* Cu2SO (Fmmm): MS1 electronic density of states near the Fermi level (within about 0.4 eV) 0.473 states/eV per atom
* LiSr2BiO (P4/mmm): GGA-PBEsol mean atomic volume 23.4 Å^3/atom
* CGe2Si5 (P3m1): PET-OMat-S (machine-learned potential) E_form 0.29 eV atom⁻¹
* NbNiCuIn (F-43m): HSE06 elastic stiffness coefficient c44 92.88 GPa, Poisson's ratio ν_H in the Hill approximation 0.337, isotropic aggregate V_P 5.154 km/s, aggregate shear-wave velocity V_S 2.557 km/s, Debye characteristic temperature from elastic data 347.6 K
* Cr2Zn (I4/mmm): optB86b-vdW (remark: not the ground state; doubtful) mean atomic volume 12.3 Å^3/atom
* Mo2GaC (C2/m): HSE06 minimum optical phonon frequency ω_min at the Γ point (imaginary modes negative) 57.34 cm-1
* BaTlS6I (P-6m2): HISS+SOC mean atomic volume 32.6 Å^3/atom
* CsOsF6 (cesium hexafluoroosmate(V)) (R-3m): LDA mean atomic volume 16.4 Å^3/atom
* BeZnGe2As4 (I-4): PET-OMat-S (machine-learned potential) compression modulus 63 GPa
* W (tungsten) (P6/mmm): SevenNet-0 (machine-learned potential) (remark: without LO-TO splitting) maximum zone-center phonon frequency (no LO-TO splitting) 128 cm-1
* Li3NbO4 (lithium orthoniobate) (I-42m): GGA-PBEsol CBM effective mass 2.42 m_e
* Cr2Mn3Al (P4/mmm), (001) biaxial strain, ε = +3%: revTPSS mean atomic volume 11.5 Å^3/atom